Computed values

With r2SCAN, we obtain for Be$_{4}$BP (I4$_{1}$/amd) a shear modulus of 134 GPa and a Young's modulus of 300 GPa.

With r2SCAN, we obtain for Nb$_{2}$VO$_{3}$ (P4/mmm) a shear modulus of 142 GPa and a Young's modulus of 354 GPa.